Computed values

InGa4PAs4 [Imm2] was studied in HSE, where its computed Eg equals 1.29 eV.
Within HSE, the (001) surface of Sr3GeO [Pnma] (7.1 Å film) (remark: doubtful: the cell's symmetry or starting geometry may have kept it from a lower structure) is found to have a computed Eg of 0.35 eV.
Within r2SCAN+rVV10, B20 RuGe [P213] is found to have a computed energy gap between occupied and unoccupied states of 0.189 eV.
Within r2SCAN+rVV10, the CsCaMnCl6 (100) surface [C2] (film 13.8 angstroms in thickness) is found to have a net magnetization of 0.44 μB/atom.
Within r²SCAN, Sc4Mo4B5C [P1] is found to have a formation energy of -0.31 eV/atom.
S_Se^{×} (site 7 of 7) in Ti2Sn2SSe7 [P3m1] (36-atom simulation cell, with respect to the elemental phases) was studied in rVV10, where its E_f equals -0.37 eV.
BaPtAuBiSb [P21/m] was studied in r²SCAN, where its formation energy equals -0.75 eV/atom.
the CrRu5 (010) surface [Cm] (film 8.0 angstroms in thickness) was studied in HSE (remark: doubtful: it includes the strain energy of another functional's geometry), where its surface energy γ equals 3.43 J m-2.
A neutral In-on-Co antisite in InCoTiS3 [P21/m] (36-atom cell, from the pure elements) was studied in PET-OMat-S (machine-learned potential), where its E_f equals 1.54 eV.
A (10-10)-oriented slab of Mg3La3PdIn2 (approximately 13 Å thick, indexed in the unit cell of the ordered structure) was studied in HSE, where its computed Eg equals 0.00 eV.
Within HSE, the Ta3Mo (110) surface [Fm-3m] (film 4.6 angstroms in thickness) is found to have a computed Eg of 0.00 eV.
Within r2SCAN+D3(BJ), Ta_V in VSe (vanadium monoselenide) [Cmcm] (1/16 substitution) is found to have a computed largest gap near EF of 0.583 eV and a computed energy gap between occupied and unoccupied states of 0.583 eV.